formula & space group & case & theory & remark & result \\
\hline
monoclinic W2Mo2Se7Te & Cm, no. 8 & under biaxial strain of +1.5% in the (100) plane, other dimensions fixed & r²SCAN+rVV10 & - & mean nearest-neighbour (NN) spacing 2.552 Å; minimum distance from Se to its nearest neighbors 2.526 Å; maximum first-shell Se–neighbour separation r_max 2.554 Å \\
tetragonal La2NiIn5Ga5 & I-4m2, no. 119 & - & WC & doubtful: it includes the strain energy of another functional's geometry & ΔH_f -0.29 eV atom⁻¹ \\
tetragonal Ti2HF & P-4m2, no. 115 & - & DFT (PBEsol) & - & ΔH_f -1.14 eV atom⁻¹ \\
orthorhombic HfNb3O8 & Immm, no. 71 & +2.4% biaxial strain parallel to (010) & DFT (PBEsol) & - & DOS within ~0.4 eV of E_F 0.490 states/eV per atom \\